Computed values

* Zr$_{2}$TiSnS$_{6}$Se$_{2}$ (#8): LDA (remark: doubtful: the cell and its end members may not have kept one structure) energy of mixing ΔE$_{mix}$ (reference states: ZrTiS$_{3}$Se and ZrSnS$_{3}$Se, both in space group P3m1) 26.55 meV atom⁻¹